MgPd5 (Cmmm) / r2SCAN / reflectance at 450 nm 61 % / reflectance at 550 nm 64 % / reflectance at 633 nm 68 % / reflectance at 650 nm 68 %